Simulation summary

gas-phase dissociative ionization e⁻ + Nb(NMe2)4 → Nb(NMe2)3⁺ + NMe2 + 2 e⁻ / PBE0-D3(BJ)//ωB97X-D3(BJ) (remark: not checked against measurements) / thermochemical onset at 0 K 8.52 eV
gas-phase dissociative attachment (e + Rh(N2) → N2 + Rh⁻) / ωB97M-V//ωB97X-D3(BJ) (remark: not checked against measurements; an atom's spin-orbit lowering may be too small) / thermochemical onset at 0 K -0.04 eV
gas-phase ion-pair formation e⁻ + Ru(CO)3(NCMe) → Ru(CO)3⁻ + MeCN⁺ + e⁻, NCMe: acetonitrile / ωB97M-V//ωB97X-D3(BJ) (remark: not checked against measurements) / thermochemical onset at 0 K 11.63 eV
gas-phase dissociative electron attachment e⁻ + AsH2(OMe) → AsH(OMe) + H⁻ / r2SCAN-D4//ωB97X-D3(BJ) (remark: not checked against measurements) / thermochemical onset at 0 K 2.20 eV
the gas-phase dissociative electron attachment e⁻ + IrClBr2 → IrClBr⁻ + Br / r2SCAN-D4//ωB97X-D3(BJ) (remark: not checked against measurements) / thermochemical onset at 0 K -0.62 eV
dissociative attachment process e + GaFBr2 → F⁻ + GaBr2 in the gas phase / B2GP-PLYP-D3(BJ)//ωB97X-D3(BJ) (remark: not checked against measurements) / thermochemical onset at 0 K 1.75 eV
gas-phase dissociative ionization e⁻ + MoO2Cl(OiPr) → MoO2(OiPr)⁺ + Cl + 2 e⁻ / ωB97M-V//ωB97X-D3(BJ) (remark: not checked against measurements) / thermochemical onset at 0 K 12.73 eV
gas-phase dissociative ionization e⁻ + SeMe(NCO) → SeMe⁺ + NCO + 2 e⁻ / r2SCAN-D4//ωB97X-D3(BJ) (remark: not checked against measurements) / thermochemical onset at 0 K 11.33 eV
B⁺ + I⁻ ion-pair channel in gas-phase electron–BI collisions / r2SCAN-D4//ωB97X-D3(BJ) (remark: not checked against measurements) / thermochemical onset at 0 K 9.24 eV
gas-phase dissociative ionization e⁻ + BMe2(CH2tBu) → BMe2 + CH2tBu⁺ (rearranged) + 2 e⁻ / B2GP-PLYP-D3(BJ)//ωB97X-D3(BJ) (remark: not checked against measurements) / thermochemical onset at 0 K 10.61 eV
the gas-phase dissociative electron attachment e⁻ + PtF6 → PtF5⁻ + F / PBE0-D3(BJ)//ωB97X-D3(BJ) (remark: not checked against measurements) / thermochemical onset at 0 K -3.34 eV
gas-phase dissociative electron attachment e⁻ + Ti(NMe2)2(OH)2 → Ti(NMe2)2(OH) + OH⁻ / B2GP-PLYP-D3(BJ)//ωB97X-D3(BJ) (remark: not checked against measurements) / thermochemical onset at 0 K 3.20 eV
gas-phase dissociative ionization e⁻ + AuMe(C2H4) → Au(C2H4)⁺ + CH3 + 2 e⁻ / PBE0-D3(BJ)//ωB97X-D3(BJ) (remark: not checked against measurements) / thermochemical onset at 0 K 10.02 eV
gas-phase dissociative ionization e⁻ + GeCl(OEt) → GeCl + OEt⁺ (rearranged) + 2 e⁻ / ωB97M-V//ωB97X-D3(BJ) (remark: not checked against measurements) / thermochemical onset at 0 K 10.14 eV
gas-phase dissociative ionization e⁻ + Pd(allyl)(OH) → Pd(allyl) + OH⁺ + 2 e⁻ / ωB97M-V//ωB97X-D3(BJ) (remark: not checked against measurements; unsure, as CCSD(T) disagrees) / thermochemical onset at 0 K 16.20 eV
gas-phase dissociative ionization e⁻ + SiMeI3 → SiMeI2⁺ + I + 2 e⁻ / ωB97M-V//ωB97X-D3(BJ) (remark: not checked against measurements) / thermochemical onset at 0 K 9.94 eV